Computed values

IrPdSi₂ (Pmn2₁), (100) surface plane, 5.2 Å film / PBEsol / work function Φ 4.88 eV
C₂NNbZr₂ (P3̄m1), W incorporated on the Nb sublattice (W_Nb), 1 in 4 / r2SCAN+SOC / density of states within about 0.4 eV of the Fermi energy 0.248 states/eV per atom